Computed values

## AlB2P3 (Pmm2, no. 25)
r2SCAN meta-GGA results
a-axis lattice constant: 3.393 angstrom
b: 10.32 angstrom
c-axis lattice parameter: 4.948 angstrom

## ordered ScPtGa1.5Al0.5 (Cm, no. 8)
r2SCAN meta-GGA results
a-axis lattice constant: 9.761 angstrom
b: 4.203 angstrom
c-axis lattice parameter: 6.608 angstrom
D_calc: 8.773 g/cm^3
average nearest-neighbour interatomic distance: 2.602 angstrom
conventional unit cell angle β: 90.30 deg